Relaxed structures from a DFT study of Pd on Si's site at the perfect 60° dislocation in Si (Fd-3m)

They can include metastable forms and reference structures, such as a clean host or a free molecule. Learned potentials proposed many of the starting structures, and made any amorphous part.

The defect in the dipole's cell (PdSi575, charge -2), relaxed in r2SCAN:
576
Lattice="18.2425 -18.9558 -1.0481 21.6862 18.9558 0.6063 0 0 15.3992" pbc="T T T"
Si 17.623 -2.762 -0.059
Si 23.806 -0.426 -0.146
Si 25.94 0.408 -0.124
Si 19.832 -16.199 -0.004
Si 15.454 -15.441 0.03
Si 22.11 -15.388 0.013
Si 20.045 -6.725 0.049
Si 15.472 -3.599 0.004
Si 22.101 -3.569 -0.025
Si 24.309 -2.754 0.002
Si 15.638 -13.091 0.115
Si 22.283 -13.024 0.065
Si 17.846 -12.255 0.076
Si 24.552 -12.259 0.109
Si 17.89 -9.896 0.097
Si 24.599 -9.868 0.108
Si 20.1 -9.087 0.077
Si 13.492 -6.838 0.137
Si 26.846 -6.644 0.13
Si 15.635 -5.953 0.081
Si 22.256 -5.93 0.053
Si 11.283 -3.179 0.139
Si 13.536 -9.159 0.164
Si 26.852 -9.069 0.171
Si 29.095 -5.755 0.197
Si 29.101 -3.3 0.161
Si 11.335 -9.893 0.328
Si 10.878 -0.929 0.326
Si 31.536 -2.626 0.352
Si 32.227 -0.314 0.445
Si 9.116 -6.145 0.47
Si 38.793 -0.434 0.502
Si 34.502 0.393 0.508
Si 6.899 -6.788 0.588
Si 9.126 -3.857 0.58
Si 4.961 -2.733 0.747
Si 34.898 2.736 0.67
Si 30.764 3.821 0.868
Si 33.021 6.754 0.864
Si 5.413 -0.398 0.961
Si 7.689 0.321 1.031
Si 1.13 0.42 0.963
Si 30.803 6.11 0.983
Si 8.396 2.627 1.131
Si 28.595 9.857 1.116
Si 10.839 3.293 1.343
Si 10.843 5.746 1.298
Si 26.479 6.732 1.264
Si 13.085 9.058 1.319
Si 26.413 9.074 1.264
Si 24.285 13.071 1.336
Si 29.062 0.843 1.389
Si 28.641 3.097 1.439
Si 17.68 5.908 1.437
Si 24.309 5.923 1.393
Si 13.094 6.633 1.364
Si 19.893 6.704 1.433
Si 19.834 9.067 1.4
Si 15.338 9.857 1.376
Si 22.044 9.875 1.371
Si 15.382 12.25 1.372
Si 22.081 12.235 1.39
Si 17.65 13.013 1.41
Si 24.43 15.425 1.409
Si 15.628 2.724 1.5
Si 17.84 3.543 1.521
Si 24.463 3.575 1.51
Si 17.817 15.378 1.457
Si 20.093 16.185 1.468
Si 22.314 2.739 1.56
Si 13.97 -0.458 1.674
Si 20.53 -0.417 1.744
Si 16.111 0.386 1.668
Si 27.149 -0.328 1.844
Si 22.705 0.397 1.763
Si 16.516 -16.244 1.936
Si 18.755 -15.398 1.925
Si 18.751 -3.57 1.883
Si 14.368 -2.809 1.923
Si 20.937 -2.764 1.877
Si 18.938 -13.041 1.99
Si 21.174 -12.233 1.99
Si 21.222 -9.868 2.002
Si 16.797 -9.101 2.029
Si 23.459 -9.079 2.023
Si 16.734 -6.747 2.007
Si 23.417 -6.702 1.99
Si 18.919 -5.93 1.967
Si 25.651 -5.891 2.033
Si 12.353 -3.905 2.042
Si 25.538 -3.511 1.961
Si 27.778 -2.632 2.031
Si 14.587 -12.27 2.054
Si 14.613 -9.932 2.084
Si 27.976 -9.919 2.115
Si 30.228 -6.622 2.144
Si 12.429 -6.188 2.115
Si 32.513 -5.884 2.245
Si 10.235 -9.163 2.292
Si 32.638 -3.498 2.281
Si 34.977 -2.767 2.342
Si 31.234 0.677 2.326
Si 10.222 -6.861 2.356
Si 35.508 -0.44 2.427
Si 37.768 0.375 2.445
Si 5.851 -5.957 2.535
Si 8.106 -2.945 2.541
Si 5.915 -3.626 2.637
Si 33.973 3.604 2.65
Si 31.77 2.93 2.722
Si 10.832 -0.893 2.772
Si 34.067 5.935 2.756
Si 2.175 -0.392 2.889
Si 4.455 0.423 2.929
Si 8.551 -0.661 2.951
Si 4.953 2.754 2.987
Si 29.717 6.829 2.956
Si 29.694 9.133 3.019
Si 7.295 3.477 3.056
Si 7.424 5.865 3.091
Si 27.55 6.051 3.227
Si 9.709 6.604 3.199
Si 11.961 9.902 3.226
Si 25.317 9.91 3.186
Si 25.336 12.246 3.234
Si 12.151 2.626 3.325
Si 14.287 5.874 3.311
Si 16.522 6.686 3.35
Si 23.201 6.725 3.316
Si 16.478 9.065 3.311
Si 23.137 9.079 3.288
Si 18.715 9.852 3.325
Si 18.76 12.219 3.332
Si 20.995 13.026 3.325
Si 14.402 3.492 3.392
Si 27.633 3.735 3.413
Si 21.015 5.913 3.364
Si 21.166 15.385 3.383
Si 23.401 16.23 3.36
Si 12.682 0.305 3.5
Si 18.996 2.747 3.474
Si 25.556 2.791 3.458
Si 21.179 3.555 3.463
Si 17.217 -0.424 3.639
Si 19.381 0.399 3.64
Si 23.904 -0.397 3.719
Si 26.063 0.477 3.748
Si 19.824 -16.196 3.844
Si 15.482 -3.602 3.85
Si 22.105 -3.556 3.825
Si 17.63 -2.767 3.799
Si 15.493 -15.441 3.885
Si 22.101 -15.383 3.861
Si 22.279 -13.021 3.914
Si 17.854 -12.253 3.926
Si 17.894 -9.893 3.947
Si 20.104 -9.083 3.926
Si 20.048 -6.719 3.897
Si 15.637 -5.957 3.937
Si 22.261 -5.922 3.901
Si 11.209 -2.995 3.852
Si 24.32 -2.743 3.855
Si 15.647 -13.086 3.958
Si 24.549 -12.258 3.957
Si 24.596 -9.869 3.958
Si 13.547 -9.184 4.043
Si 26.85 -9.074 4.021
Si 13.508 -6.873 4.041
Si 26.841 -6.652 3.98
Si 29.091 -5.768 4.044
Si 29.085 -3.32 4.002
Si 11.34 -9.907 4.182
Si 31.513 -2.655 4.197
Si 32.115 -0.332 4.247
Si 9.127 -6.089 4.309
Si 34.442 0.393 4.334
Si 6.91 -6.743 4.431
Si 9.12 -3.789 4.406
Si 38.805 -0.44 4.359
Si 34.956 2.721 4.537
Si 4.985 -2.733 4.609
Si 30.816 3.78 4.725
Si 33.027 6.739 4.717
Si 1.119 0.425 4.809
Si 30.812 6.081 4.836
Si 5.511 -0.409 4.85
Si 7.857 0.3 4.967
Si 8.427 2.633 4.99
Si 28.596 9.903 4.965
Si 26.422 6.877 5.106
Si 26.388 9.184 5.111
Si 10.853 3.3 5.2
Si 10.848 5.75 5.153
Si 24.301 5.946 5.243
Si 13.097 6.634 5.215
Si 13.087 9.058 5.171
Si 15.34 9.854 5.228
Si 22.046 9.876 5.222
Si 15.385 12.245 5.225
Si 22.083 12.237 5.241
Si 24.292 13.064 5.186
Si 28.742 2.974 5.312
Si 17.68 5.906 5.291
Si 19.894 6.703 5.288
Si 19.835 9.067 5.252
Si 17.653 13.008 5.261
Si 17.822 15.371 5.308
Si 24.445 15.422 5.266
Si 20.094 16.182 5.318
Si 15.622 2.727 5.355
Si 22.303 2.755 5.407
Si 17.843 3.54 5.385
Si 24.447 3.591 5.363
Si 13.839 -0.499 5.499
Si 16.009 0.378 5.507
Si 20.546 -0.413 5.578
Si 22.706 0.411 5.583
Si 18.759 -3.569 5.738
Si 20.942 -2.76 5.729
Si 27.247 -0.323 5.719
Si 16.526 -16.244 5.802
Si 18.763 -15.401 5.786
Si 18.939 -13.042 5.844
Si 21.174 -12.233 5.843
Si 23.418 -6.7 5.841
Si 18.929 -5.927 5.819
Si 12.283 -3.732 5.806
Si 25.542 -3.507 5.811
Si 14.372 -2.808 5.762
Si 14.611 -12.28 5.909
Si 14.636 -9.952 5.944
Si 21.222 -9.867 5.854
Si 16.807 -9.096 5.88
Si 23.459 -9.079 5.875
Si 16.746 -6.741 5.858
Si 12.384 -6.058 5.931
Si 25.652 -5.889 5.884
Si 27.79 -2.642 5.879
Si 27.976 -9.916 5.966
Si 30.228 -6.62 5.995
Si 10.244 -9.137 6.129
Si 32.513 -5.882 6.095
Si 32.64 -3.496 6.13
Si 10.216 -6.834 6.194
Si 34.978 -2.768 6.189
Si 31.387 0.645 6.233
Si 35.487 -0.439 6.255
Si 37.76 0.376 6.286
Si 5.866 -5.935 6.391
Si 8.167 -2.938 6.415
Si 29.105 0.88 6.406
Si 5.957 -3.605 6.502
Si 34.037 3.615 6.506
Si 31.852 2.934 6.574
Si 34.09 5.945 6.609
Si 2.152 -0.393 6.722
Si 4.413 0.432 6.74
Si 4.949 2.757 6.828
Si 29.721 6.862 6.784
Si 8.753 -0.713 6.909
Si 7.293 3.49 6.897
Si 7.421 5.874 6.937
Si 29.702 9.163 6.854
Si 27.514 6.193 7.021
Si 9.708 6.609 7.048
Si 27.584 3.912 7.077
Si 23.141 9.089 7.144
Si 11.962 9.904 7.077
Si 25.316 9.939 7.064
Si 25.344 12.271 7.1
Si 12.151 2.597 7.183
Si 14.395 3.484 7.245
Si 14.284 5.868 7.164
Si 21.024 5.916 7.222
Si 16.519 6.683 7.202
Si 23.207 6.733 7.175
Si 16.477 9.062 7.163
Si 18.714 9.852 7.177
Si 18.758 12.218 7.185
Si 20.993 13.024 7.176
Si 21.159 15.383 7.233
Si 23.39 16.225 7.205
Si 19.024 2.752 7.337
Si 25.583 2.804 7.282
Si 21.218 3.559 7.338
Si 12.746 0.281 7.428
Si 17.224 -0.413 7.458
Si 23.833 -0.394 7.544
Si 19.403 0.403 7.476
Si 25.973 0.452 7.548
Si 17.627 -2.756 7.643
Si 19.832 -16.201 7.703
Si 22.109 -15.39 7.717
Si 15.476 -3.592 7.705
Si 22.11 -3.553 7.676
Si 24.32 -2.733 7.701
Si 15.498 -15.443 7.755
Si 15.651 -13.09 7.821
Si 22.282 -13.026 7.767
Si 17.855 -12.251 7.78
Si 24.552 -12.26 7.81
Si 17.895 -9.891 7.8
Si 24.599 -9.868 7.81
Si 20.105 -9.08 7.779
Si 13.5 -6.828 7.836
Si 20.05 -6.717 7.751
Si 26.846 -6.645 7.83
Si 15.642 -5.946 7.782
Si 22.262 -5.919 7.753
Si 11.286 -3.17 7.838
Si 13.548 -9.147 7.862
Si 26.852 -9.07 7.872
Si 29.096 -5.758 7.896
Si 29.102 -3.305 7.855
Si 11.348 -9.873 8.023
Si 10.878 -0.922 8.026
Si 31.538 -2.639 8.051
Si 9.121 -6.13 8.17
Si 38.792 -0.435 8.216
Si 32.238 -0.333 8.155
Si 34.513 0.386 8.214
Si 6.901 -6.757 8.285
Si 9.129 -3.844 8.28
Si 4.961 -2.733 8.448
Si 34.962 2.721 8.411
Si 30.842 3.854 8.511
Si 33.041 6.776 8.553
Si 5.412 -0.399 8.662
Si 7.688 0.32 8.731
Si 1.131 0.417 8.671
Si 30.826 6.142 8.666
Si 29.056 0.942 8.849
Si 8.394 2.626 8.83
Si 28.594 9.896 8.812
Si 28.682 3.204 8.943
Si 10.837 3.293 9.042
Si 10.842 5.746 8.998
Si 26.438 6.863 8.983
Si 13.086 9.058 9.021
Si 26.393 9.172 8.979
Si 24.286 13.071 9.046
Si 17.682 5.91 9.14
Si 24.316 5.944 9.099
Si 13.093 6.633 9.065
Si 19.895 6.707 9.139
Si 19.835 9.069 9.103
Si 15.339 9.856 9.079
Si 22.045 9.878 9.076
Si 15.383 12.248 9.078
Si 22.081 12.237 9.092
Si 17.652 13.012 9.114
Si 24.43 15.425 9.114
Si 15.629 2.727 9.204
Si 17.841 3.546 9.229
Si 24.559 3.599 9.243
Si 17.818 15.377 9.164
Si 20.094 16.184 9.173
Si 22.386 2.764 9.283
Si 13.971 -0.453 9.376
Si 20.56 -0.4 9.447
Si 16.112 0.39 9.372
Si 27.211 -0.274 9.491
Si 22.744 0.418 9.467
Si 18.764 -15.398 9.64
Si 18.761 -3.56 9.585
Si 14.372 -2.802 9.624
Si 20.949 -2.75 9.579
Si 16.53 -16.247 9.665
Si 18.942 -13.039 9.695
Si 21.177 -12.228 9.693
Si 21.227 -9.862 9.704
Si 16.799 -9.096 9.73
Si 23.463 -9.069 9.724
Si 16.739 -6.742 9.708
Si 23.427 -6.689 9.69
Si 18.924 -5.921 9.668
Si 25.661 -5.872 9.731
Si 12.357 -3.895 9.742
Si 25.557 -3.484 9.657
Si 27.798 -2.595 9.717
Si 14.589 -12.266 9.752
Si 14.615 -9.928 9.785
Si 27.976 -9.919 9.815
Si 30.226 -6.62 9.846
Si 12.438 -6.176 9.814
Si 32.511 -5.882 9.95
Si 10.251 -9.136 9.985
Si 32.632 -3.495 9.989
Si 34.971 -2.766 10.048
Si 31.173 0.721 9.962
Si 10.232 -6.84 10.055
Si 35.487 -0.438 10.15
Si 5.851 -5.952 10.242
Si 8.106 -2.943 10.243
Si 37.756 0.375 10.158
Si 5.914 -3.622 10.341
Si 33.964 3.612 10.348
Si 31.747 2.955 10.402
Si 34.067 5.94 10.449
Si 10.831 -0.892 10.473
Si 2.178 -0.394 10.595
Si 4.457 0.421 10.632
Si 29.74 6.903 10.627
Si 8.55 -0.659 10.652
Si 4.955 2.752 10.689
Si 29.71 9.191 10.706
Si 7.296 3.476 10.757
Si 7.424 5.865 10.792
Si 27.572 6.148 10.875
Si 9.709 6.604 10.899
Si 11.96 9.904 10.927
Si 25.315 9.924 10.926
Si 12.147 2.626 11.024
Si 27.883 3.876 10.984
Si 14.286 5.874 11.011
Si 23.206 6.726 11.025
Si 16.478 9.065 11.013
Si 23.138 9.081 10.994
Si 18.715 9.852 11.027
Si 18.76 12.219 11.035
Si 25.334 12.257 10.956
Si 20.996 13.025 11.028
Si 14.397 3.492 11.091
Si 21.021 5.914 11.069
Si 16.521 6.686 11.051
Si 21.167 15.384 11.086
Si 23.403 16.227 11.067
Si 12.68 0.305 11.201
Si 19.014 2.748 11.173
Si 25.775 2.866 11.195
Si 21.203 3.557 11.165
Si 17.224 -0.423 11.337
Si 19.391 0.401 11.338
Si 23.978 -0.353 11.415
Si 26.162 0.533 11.439
Si 15.482 -3.605 11.55
Si 22.128 -3.533 11.524
Si 17.63 -2.767 11.499
Si 19.834 -16.196 11.552
Si 15.462 -15.44 11.593
Si 22.108 -15.381 11.565
Si 22.283 -13.019 11.615
Si 17.849 -12.251 11.627
Si 17.895 -9.889 11.647
Si 20.107 -9.075 11.626
Si 20.058 -6.708 11.597
Si 15.633 -5.962 11.637
Si 22.273 -5.904 11.601
Si 11.207 -2.995 11.553
Si 24.349 -2.711 11.553
Si 15.638 -13.085 11.66
Si 24.551 -12.255 11.657
Si 24.599 -9.865 11.657
Si 13.532 -9.197 11.741
Si 26.852 -9.068 11.72
Si 13.502 -6.881 11.741
Si 26.843 -6.644 11.678
Si 29.088 -5.757 11.743
Si 29.085 -3.304 11.699
Si 11.321 -9.926 11.876
Si 31.495 -2.631 11.894
Si 32.004 -0.282 11.937
Si 9.127 -6.091 12.011
Si 34.37 0.409 12.036
Si 6.911 -6.747 12.136
Si 9.119 -3.791 12.108
Si 38.803 -0.441 12.062
Si 4.987 -2.735 12.315
Si 34.908 2.733 12.251
Si 30.57 3.767 12.293
Si 32.999 6.713 12.404
Si 1.118 0.426 12.511
Si 30.771 6.06 12.5
Si 5.514 -0.411 12.553
Si 7.859 0.298 12.67
Si 8.428 2.632 12.691
Si 28.601 9.9 12.669
Si 26.463 6.817 12.83
Si 26.409 9.14 12.828
Pd 28.575 2.711 12.91
Si 10.852 3.3 12.901
Si 10.847 5.75 12.852
Si 24.319 5.939 12.945
Si 13.096 6.635 12.915
Si 13.086 9.059 12.871
Si 15.338 9.855 12.929
Si 22.046 9.875 12.926
Si 15.383 12.245 12.927
Si 22.084 12.235 12.944
Si 24.292 13.065 12.903
Si 15.618 2.723 13.048
Si 17.678 5.904 12.989
Si 19.893 6.701 12.988
Si 19.834 9.066 12.953
Si 17.651 13.008 12.962
Si 17.819 15.37 13.01
Si 24.446 15.422 12.975
Si 20.091 16.181 13.019
Si 22.354 2.756 13.093
Si 17.837 3.537 13.074
Si 24.515 3.587 13.053
Si 13.837 -0.504 13.196
Si 16.007 0.374 13.203
Si 20.564 -0.41 13.27
Si 22.732 0.411 13.274
Si 18.762 -3.569 13.435
Si 20.947 -2.758 13.426
Si 16.515 -16.242 13.497
Si 18.756 -15.398 13.483
Si 18.937 -13.04 13.542
Si 21.174 -12.23 13.541
Si 23.425 -6.691 13.54
Si 18.928 -5.928 13.517
Si 12.279 -3.742 13.506
Si 25.559 -3.485 13.512
Si 14.368 -2.815 13.461
Si 27.278 -0.272 13.462
Si 14.591 -12.284 13.606
Si 14.625 -9.956 13.642
Si 21.225 -9.863 13.553
Si 16.799 -9.099 13.579
Si 23.463 -9.072 13.573
Si 16.744 -6.743 13.557
Si 12.376 -6.071 13.631
Si 25.661 -5.873 13.583
Si 27.811 -2.609 13.585
Si 27.977 -9.914 13.664
Si 30.226 -6.614 13.693
Si 10.231 -9.162 13.829
Si 32.509 -5.872 13.792
Si 32.63 -3.481 13.823
Si 10.209 -6.854 13.894
Si 34.971 -2.761 13.885
Si 35.459 -0.428 13.94
Si 37.743 0.379 13.978
Si 31.303 0.695 13.957
Si 5.868 -5.947 14.098
Si 8.166 -2.943 14.117
Si 5.958 -3.614 14.206
Si 31.65 2.995 14.216
Si 33.899 3.63 14.178
Si 34.062 5.946 14.306
Si 2.156 -0.391 14.42
Si 4.416 0.433 14.44
Si 29.048 0.921 14.413
Si 4.956 2.758 14.529
Si 29.715 6.815 14.479
Si 8.752 -0.717 14.611
Si 7.297 3.491 14.597
Si 7.424 5.875 14.636
Si 29.692 9.122 14.553
Si 27.568 5.973 14.693
Si 9.709 6.611 14.748
Si 27.667 3.636 14.842
Si 23.144 9.08 14.842
Si 11.961 9.908 14.776
Si 25.331 9.905 14.772
Si 25.351 12.247 14.806
Si 12.15 2.593 14.882
Si 14.393 3.481 14.942
Si 14.282 5.866 14.862
Si 21.025 5.911 14.917
Si 16.517 6.681 14.9
Si 23.211 6.726 14.87
Si 16.475 9.06 14.861
Si 18.711 9.85 14.875
Si 18.757 12.216 14.884
Si 20.991 13.022 14.876
Si 21.159 15.381 14.931
Si 23.388 16.231 14.905
Si 19.016 2.747 15.017
Si 25.561 2.751 15.005
Si 21.207 3.551 15.005
Si 12.744 0.276 15.125
Si 17.221 -0.419 15.151
Si 19.4 0.398 15.164
